hexagonal gallium nitride, Si-on-Ga substitution paired with a Mn-on-Ga substitution, charge +1, spin 2, about Cs symmetry, nucleus: Ga with 4 N at 1.93 to 1.95 Å, 3.23 Å from the atom with the most spin, mean of 2 alike
functional: DD-PBE0 on HSE06 geometries
nuclear quadrupole coupling constant (NQCC) of gallium-69: -2.41 MHz
site spin magnetisation (Voronoi-cell integration): 0.013 electrons